Simulation summary

PdSiSb (space group P21/c)
functional: DFT-r2SCAN
Sb 5p orbital occupancy per atom: 3.2
normalized first moment of the occupied Sb 5p projected density of states about EF: -3.31 eV